Crystal	Space group	Theory	Result
PuCe₃K₄S₈	R3̄m, rhombohedral	r²SCAN+rVV10	spin splitting between the valence band edges 0.05 eV; fully spin-polarised energy range at the bottom of the conduction band 0.57 eV
AlTi₆Sb₂	P6̄2m, hexagonal	DFT-r2SCAN	Re ε_r at 633 nm wavelength 1.4; imaginary dielectric function ε_2(633 nm) 16